Calculated properties

Within r²SCAN, an O atom (bonded to 2 Ga and 2 Zn; to 1 Ga and 2 Zn without the defect; 2.44 Å from the defect) at interstitial H (charge -1; as H on metal; nearest metals Ga at 1.6 Å, Zn at 1.8 Å, Zn at 2.8 Å, Ga at 2.9 Å and Ga at 2.9 Å) in amorphous ternary oxide containing gallium and zinc in a mole ratio of 1 to 2 (remark: not checked against measurements; a learned potential made the glass; usually not the lowest form at this charge; without the cell's charged background, about 0.2 eV higher per unit of positive charge; with the core hole its sign may differ) is found to have an initial-state O 1s core-level shift (CLS) from the mean O binding energy in the defect-free film of -0.47 eV and an initial-state contribution to the O 1s binding energy shift, referenced to the same atom with no defect present of -0.13 eV. An O atom (bonded to 1 In and 3 Zn; 3.95 Å from the defect) at an O vacancy (charge 0; the missing O was bonded to 1 Ga and 2 Zn; nearest metals Zn at 1.7 Å, Ga at 1.9 Å, Zn at 2.5 Å, Zn at 3.3 Å and Ga at 3.8 Å) in a-InGaZnO4 at a low density of 5.53 g/cm³ was studied in r²SCAN (remark: not checked against measurements; a learned potential made the glass; it may ionize in a larger cell; with the core hole its sign may differ), where its initial-state O 1s core-level shift (CLS) from the mean O binding energy in the defect-free film equals -0.03 eV and its initial-state contribution to the O 1s binding energy shift, referenced to the same atom with no defect present equals -0.03 eV. Within r²SCAN, an O atom (bonded to 3 In and 1 Zn; 3.68 Å from the defect) (the lower in shift of 2 such) at interstitial H (charge -1; as a hydroxyl; nearest metals Zn at 2.3 Å, In at 2.4 Å, In at 2.7 Å, In at 2.8 Å and In at 3.0 Å) in amorphous InGaZnO_x (In/Ga/Zn molar ratio 3/1/2) (remark: not checked against measurements; a learned potential made the glass; metals trap two of the electrons, and in HSE06 such forms are almost never as stable as charge +1; includes a lasting rearrangement of the glass; without the cell's charged background, about 0.2 eV higher per unit of positive charge; with the core hole its sign may differ) is found to have an initial-state O 1s core-level shift (CLS) from the mean O binding energy in the defect-free film of -0.02 eV and an initial-state contribution to the O 1s binding energy shift, referenced to the same atom with no defect present of 0.49 eV. Within r²SCAN, an O atom (bonded to 1 In, 1 Ga and 1 Zn; 3.37 Å from the defect) at an O vacancy holding one H (charge -1; as H on metal; the missing O was bonded to 1 In, 2 Ga and 1 Zn; nearest metals Ga at 1.6 Å, In at 1.8 Å, Ga at 2.1 Å, Zn at 2.6 Å and Zn at 3.6 Å) in amorphous InGaZnO_x (In/Ga/Zn molar ratio 1/2/1) (remark: not checked against measurements; a learned potential made the glass; metals trap two of the electrons, and in HSE06 such forms are almost never as stable as charge +1; without the cell's charged background, about 0.2 eV higher per unit of positive charge; with the core hole its sign may differ) is found to have an initial-state O 1s core-level shift (CLS) from the mean O binding energy in the defect-free film of -0.33 eV and an initial-state contribution to the O 1s binding energy shift, referenced to the same atom with no defect present of -0.10 eV. An O atom (bonded to 4 In; 3.84 Å from the defect) at interstitial H (charge +1; as a hydroxyl; nearest metals In at 2.6 Å, In at 2.6 Å, Ga at 2.7 Å, In at 3.1 Å and Zn at 3.2 Å) in amorphous InGaZnO_x (In/Ga/Zn molar ratio 10/1/1) was studied in r²SCAN (remark: not checked against measurements; a learned potential made the glass; without the cell's charged background, about 0.2 eV higher per unit of positive charge; with the core hole its sign may differ), where its initial-state O 1s core-level shift (CLS) from the mean O binding energy in the defect-free film equals 0.17 eV and its initial-state contribution to the O 1s binding energy shift, referenced to the same atom with no defect present equals 0.00 eV. An O atom (bonded to 3 Ga; 3.06 Å from the defect) at an O vacancy holding two H (charge +2; as one H on metal and a hydroxyl; the missing O was bonded to 3 Ga; nearest metals Ga at 1.6 Å, Ga at 2.0 Å, Ga at 2.3 Å, Zn at 3.1 Å and Ga at 3.2 Å) in amorphous ternary oxide containing gallium and zinc in a mole ratio of 2 to 1 was studied in r²SCAN (remark: not checked against measurements; a learned potential made the glass; without the cell's charged background, about 0.2 eV higher per unit of positive charge; with the core hole its sign may differ), where its initial-state O 1s core-level shift (CLS) from the mean O binding energy in the defect-free film equals 0.64 eV and its initial-state contribution to the O 1s binding energy shift, referenced to the same atom with no defect present equals 0.21 eV. An O atom (bonded to 1 In and 3 Zn; 2.71 Å from the defect) at an O vacancy (charge +2; the missing O was bonded to 3 In; nearest metals In at 1.9 Å, In at 2.1 Å, In at 2.6 Å, Zn at 2.9 Å and Zn at 3.3 Å) in amorphous ternary oxide containing indium and zinc in a mole ratio of 1 to 1 was studied in r²SCAN (remark: not checked against measurements; a learned potential made the glass; without the cell's charged background, about 0.2 eV higher per unit of positive charge; with the core hole its sign may differ), where its initial-state O 1s core-level shift (CLS) from the mean O binding energy in the defect-free film equals 0.19 eV and its initial-state contribution to the O 1s binding energy shift, referenced to the same atom with no defect present equals 0.22 eV. An O atom (bonded to 1 In, 1 Ga and 2 Zn; 3.69 Å from the defect) at interstitial H (charge +1; as a hydroxyl; nearest metals Ga at 2.5 Å, Zn at 2.6 Å, In at 2.7 Å, Zn at 2.8 Å and In at 3.0 Å) in amorphous In-Ga-Zn oxide (In:Ga:Zn = 2:1:1) was studied in r²SCAN (remark: not checked against measurements; a learned potential made the glass; includes a lasting rearrangement of the glass; without the cell's charged background, about 0.2 eV higher per unit of positive charge; with the core hole its sign may differ), where its initial-state O 1s core-level shift (CLS) from the mean O binding energy in the defect-free film equals 0.19 eV and its initial-state contribution to the O 1s binding energy shift, referenced to the same atom with no defect present equals -0.03 eV. An O atom (bonded to 4 In; 2.90 Å from the defect) at interstitial H (charge +1; as a hydroxyl; nearest metals In at 2.6 Å, In at 2.6 Å, Ga at 2.8 Å, In at 2.8 Å and In at 3.2 Å) in amorphous ternary oxide containing indium and gallium in a mole ratio of 3 to 1 was studied in r²SCAN (remark: not checked against measurements; a learned potential made the glass; includes a lasting rearrangement of the glass; without the cell's charged background, about 0.2 eV higher per unit of positive charge; with the core hole its sign may differ), where its initial-state O 1s core-level shift (CLS) from the mean O binding energy in the defect-free film equals -0.11 eV and its initial-state contribution to the O 1s binding energy shift, referenced to the same atom with no defect present equals 0.11 eV. Within r²SCAN, an O atom (bonded to 2 In and 2 Zn; 3.61 Å from the defect) at an O vacancy holding two H (charge +2; as one H on metal and a hydroxyl; the missing O was bonded to 3 In and 1 Zn; nearest metals In at 2.0 Å, In at 2.5 Å, In at 2.6 Å, Zn at 2.6 Å and In at 3.6 Å) in amorphous InGaZnO_x (In/Ga/Zn molar ratio 5/1/3) (remark: not checked against measurements; a learned potential made the glass; without the cell's charged background, about 0.2 eV higher per unit of positive charge; with the core hole its sign may differ) is found to have an initial-state O 1s core-level shift (CLS) from the mean O binding energy in the defect-free film of -0.23 eV and an initial-state contribution to the O 1s binding energy shift, referenced to the same atom with no defect present of 0.09 eV. An O atom (bonded to 1 In, 1 Ga and 1 Zn; to 2 In, 1 Ga and 1 Zn without the defect; 2.60 Å from the defect) at an O vacancy (charge +2; the missing O was bonded to 1 In, 1 Ga and 1 Zn; nearest metals Zn at 2.2 Å, In at 2.2 Å, Ga at 2.3 Å, Zn at 3.3 Å and In at 3.4 Å) in amorphous InGaZnO_x (In/Ga/Zn molar ratio 4/2/3) was studied in r²SCAN (remark: not checked against measurements; a learned potential made the glass; without the cell's charged background, about 0.2 eV higher per unit of positive charge; with the core hole its sign may differ), where its initial-state O 1s core-level shift (CLS) from the mean O binding energy in the defect-free film equals 0.33 eV and its initial-state contribution to the O 1s binding energy shift, referenced to the same atom with no defect present equals -0.18 eV. An O atom (bonded to 1 In and 2 Ga; 2.95 Å from the defect) at an O vacancy (charge 0; the missing O was bonded to 2 In, 1 Ga and 1 Zn; nearest metals In at 1.4 Å, Ga at 1.7 Å, Zn at 2.5 Å, In at 2.5 Å and In at 3.7 Å) in amorphous InGaZnO_x (In/Ga/Zn molar ratio 3/1/1) was studied in r²SCAN (remark: not checked against measurements; a learned potential made the glass; with the core hole its sign may differ), where its initial-state O 1s core-level shift (CLS) from the mean O binding energy in the defect-free film equals 0.16 eV and its initial-state contribution to the O 1s binding energy shift, referenced to the same atom with no defect present equals -0.02 eV. Within r²SCAN, an O atom (bonded to 1 In, 1 Ga and 1 Zn; 2.40 Å from the defect) at interstitial H (charge +1; as a hydroxyl; nearest metals Ga at 2.4 Å, Zn at 2.5 Å, Ga at 3.1 Å, In at 3.2 Å and Zn at 3.7 Å) in amorphous InGaZnO_x (In/Ga/Zn molar ratio 3/2/1) (remark: not checked against measurements; a learned potential made the glass; without the cell's charged background, about 0.2 eV higher per unit of positive charge; with the core hole its sign may differ) is found to have an initial-state O 1s core-level shift (CLS) from the mean O binding energy in the defect-free film of -0.42 eV and an initial-state contribution to the O 1s binding energy shift, referenced to the same atom with no defect present of 0.24 eV. An O atom (bonded to 2 Ga and 1 Zn; 3.11 Å from the defect) at an O vacancy (charge 0; the missing O was bonded to 1 In and 2 Ga; nearest metals Ga at 1.5 Å, Ga at 1.6 Å, In at 2.3 Å, Zn at 3.1 Å and Ga at 3.4 Å) in amorphous InGaZnO_x (In/Ga/Zn molar ratio 1/1/2) was studied in r²SCAN (remark: not checked against measurements; a learned potential made the glass; with the core hole its sign may differ), where its initial-state O 1s core-level shift (CLS) from the mean O binding energy in the defect-free film equals -0.41 eV and its initial-state contribution to the O 1s binding energy shift, referenced to the same atom with no defect present equals 0.05 eV. An O atom (bonded to 2 Ga and 1 Zn; to 1 In and 2 Ga without the defect; 3.53 Å from the defect) at interstitial H (charge -1; as a hydroxyl; nearest metals Ga at 2.4 Å, Zn at 2.6 Å, In at 3.0 Å, Ga at 3.1 Å and Zn at 3.3 Å) in amorphous InGaZnO_x (In/Ga/Zn molar ratio 1/3/2) was studied in r²SCAN (remark: not checked against measurements; a learned potential made the glass; metals trap two of the electrons, and in HSE06 such forms are almost never as stable as charge +1; includes a lasting rearrangement of the glass; without the cell's charged background, about 0.2 eV higher per unit of positive charge; with the core hole its sign may differ), where its initial-state O 1s core-level shift (CLS) from the mean O binding energy in the defect-free film equals -0.35 eV and its initial-state contribution to the O 1s binding energy shift, referenced to the same atom with no defect present equals -0.31 eV. Within r²SCAN, an O atom (bonded to 2 In and 2 Ga; 3.82 Å from the defect) at interstitial H (charge +1; as a hydroxyl; nearest metals In at 2.6 Å, In at 2.8 Å, In at 2.9 Å, In at 3.0 Å and Ga at 3.1 Å) in amorphous InGaZnO_x (In/Ga/Zn molar ratio 2/2/1) (remark: not checked against measurements; a learned potential made the glass; without the cell's charged background, about 0.2 eV higher per unit of positive charge; with the core hole its sign may differ) is found to have an initial-state O 1s core-level shift (CLS) from the mean O binding energy in the defect-free film of 0.97 eV and an initial-state contribution to the O 1s binding energy shift, referenced to the same atom with no defect present of -0.02 eV. An O atom (bonded to 2 In and 1 Ga; 3.51 Å from the defect) at an O vacancy (charge +2; the missing O was bonded to 1 In and 2 Ga; nearest metals Ga at 1.8 Å, Ga at 2.2 Å, In at 2.7 Å, Ga at 3.5 Å and Ga at 3.5 Å) in amorphous In-Ga oxide (In:Ga = 1:2) was studied in r²SCAN (remark: not checked against measurements; a learned potential made the glass; includes a lasting rearrangement of the glass; without the cell's charged background, about 0.2 eV higher per unit of positive charge; with the core hole its sign may differ), where its initial-state O 1s core-level shift (CLS) from the mean O binding energy in the defect-free film equals -0.43 eV and its initial-state contribution to the O 1s binding energy shift, referenced to the same atom with no defect present equals 0.68 eV. An O atom (bonded to 2 In and 2 Zn; 3.23 Å from the defect) at interstitial H (charge -1; as H on metal; nearest metals Zn at 1.7 Å, Zn at 1.7 Å, In at 2.7 Å, In at 3.0 Å and Zn at 3.0 Å) in amorphous ternary oxide containing indium and zinc in a mole ratio of 1 to 5 was studied in r²SCAN (remark: not checked against measurements; a learned potential made the glass; usually not the lowest form at this charge; without the cell's charged background, about 0.2 eV higher per unit of positive charge; with the core hole its sign may differ), where its initial-state O 1s core-level shift (CLS) from the mean O binding energy in the defect-free film equals 0.16 eV and its initial-state contribution to the O 1s binding energy shift, referenced to the same atom with no defect present equals 0.15 eV. Within r²SCAN, an O atom (bonded to 4 Ga; 2.91 Å from the defect) at interstitial H (charge +1; as a hydroxyl; nearest metals Ga at 2.3 Å, Ga at 2.6 Å, Ga at 2.7 Å, Ga at 2.8 Å and Ga at 2.9 Å) in Ga2O3 in the amorphous phase (remark: not checked against measurements; a learned potential made the glass; includes a lasting rearrangement of the glass; without the cell's charged background, about 0.2 eV higher per unit of positive charge; with the core hole its sign may differ) is found to have an initial-state O 1s core-level shift (CLS) from the mean O binding energy in the defect-free film of 0.23 eV and an initial-state contribution to the O 1s binding energy shift, referenced to the same atom with no defect present of 0.20 eV. Within r²SCAN, an O atom (bonded to 1 In and 3 Zn; 2.49 Å from the defect) at interstitial H (charge -1; as H on metal; nearest metals Zn at 1.6 Å, Zn at 1.8 Å, Zn at 1.8 Å, Zn at 2.5 Å and Zn at 3.3 Å) in amorphous ternary oxide containing indium and zinc in a mole ratio of 1 to 3 (remark: not checked against measurements; a learned potential made the glass; usually not the lowest form at this charge; without the cell's charged background, about 0.2 eV higher per unit of positive charge; with the core hole its sign may differ) is found to have an initial-state O 1s core-level shift (CLS) from the mean O binding energy in the defect-free film of 0.01 eV and an initial-state contribution to the O 1s binding energy shift, referenced to the same atom with no defect present of -0.45 eV. Within r²SCAN, an O atom (bonded to 4 In; 3.94 Å from the defect) at an O vacancy holding one H (charge +1; as H on metal; the missing O was bonded to 2 In and 2 Zn; nearest metals In at 2.1 Å, Zn at 2.2 Å, Zn at 2.6 Å, In at 2.6 Å and Zn at 3.3 Å) in amorphous In-Zn oxide (In:Zn = 2:1) (remark: not checked against measurements; a learned potential made the glass; without the cell's charged background, about 0.2 eV higher per unit of positive charge; with the core hole its sign may differ) is found to have an initial-state O 1s core-level shift (CLS) from the mean O binding energy in the defect-free film of 0.21 eV and an initial-state contribution to the O 1s binding energy shift, referenced to the same atom with no defect present of 0.10 eV. An O atom (bonded to 1 In and 2 Ga; 3.04 Å from the defect) at an O vacancy (charge +2; the missing O was bonded to 3 In and 1 Ga; nearest metals Ga at 2.1 Å, In at 2.4 Å, In at 2.6 Å, Ga at 3.2 Å and In at 3.3 Å) in amorphous ternary oxide containing indium and gallium in a mole ratio of 2 to 1 was studied in r²SCAN (remark: not checked against measurements; a learned potential made the glass; without the cell's charged background, about 0.2 eV higher per unit of positive charge; with the core hole its sign may differ), where its initial-state O 1s core-level shift (CLS) from the mean O binding energy in the defect-free film equals 0.48 eV and its initial-state contribution to the O 1s binding energy shift, referenced to the same atom with no defect present equals 0.28 eV.